gaseous Mo(acac)2, name: bis(acetylacetonato)molybdenum
functional: ωB97M-V//ωB97X-D3(BJ)
remark: a ground state's spin is unsure; spin-contaminated
ΔE for anion relaxation from the neutral geometry to a rearranged structure: -0.36 eV

gaseous TiF3(NH3), name: amminetrifluorotitanium
functional: ωB97M-V//ωB97X-D3(BJ)
remark: a ground state's spin is unsure; spin-contaminated
change in anion energy upon optimization from the neutral structure to loosely bound fragments: -0.18 eV

gaseous Ru(allyl), name: (allyl)ruthenium
functional: ωB97M-V//ωB97X-D3(BJ)
remark: a ground state's spin is unsure; spin-contaminated; lacks the spin-orbit correction
energy change of the anion on relaxation from the neutral geometry: 0.00 eV

gaseous RuCl2(NH2), name: amidodichlororuthenium
functional: ωB97M-V//ωB97X-D3(BJ)
remark: spin-contaminated
energy change of the anion on relaxation from the neutral geometry: -0.74 eV

gaseous FeI2(CO)2, name: dicarbonyldiiodoiron
functional: ωB97M-V//ωB97X-D3(BJ)
remark: a ground state's spin is unsure
energy change of the anion on relaxation from the neutral geometry: -0.46 eV

gaseous NbF, name: niobium monofluoride
functional: ωB97M-V//ωB97X-D3(BJ)
remark: a ground state's spin is unsure
energy change of the anion on relaxation from the neutral geometry: -0.01 eV

gaseous RuCpH, name: (cyclopentadienyl)hydridoruthenium
functional: ωB97M-V//ωB97X-D3(BJ)
remark: a ground state's spin is unsure
energy change of the anion on relaxation from the neutral geometry: -0.18 eV

gaseous MoCl4(OiPr), name: tetrachloro(isopropoxo)molybdenum
functional: ωB97M-V//ωB97X-D3(BJ)
energy change of the anion on relaxation from the neutral geometry: -0.57 eV